DFT results

We ran LDA on La26As13Te11Br2 (P1) (two dopants in close proximity) and found that its electronic DOS in a window of about ±0.4 eV centered on the Fermi energy is 0.486 states/eV per atom.